DFT results

Crystal; System; Functional; Remark; Result
Ge(100)-(2×1), with one Cl on each dimer atom; one impact of a neutral 25 eV Ar atom, incident along the normal, aimed at a point 0.1 Å from the highest Ge atom, on a line that passes 0.70 Å from Cl 2.0 Å above the top and 0.10 Å from Ge at the top, slab at 0 K; r²SCAN molecular dynamics; "not checked against measurements; not converged with the k-mesh; one trajectory, not a mean"; "number of the slab's bonds left broken between the atoms that remain, after relaxing 7; number of bonds newly made in the slab between the atoms left, after relaxation 5"
fluorinated m-HfO2(-111) (18.3 F nm⁻²) after 4.6 nm⁻² O → 2 F exchanges; one impact of a neutral 25 eV Ar atom, incident along the normal, on a line that passes 0.85 Å from F 2.1 Å below the top and 1.61 Å from Hf 2.9 Å below the top, slab at 0 K; r²SCAN molecular dynamics; "not checked against measurements; one trajectory, not a mean"; number of ruptured substrate bonds in the final configuration 0.00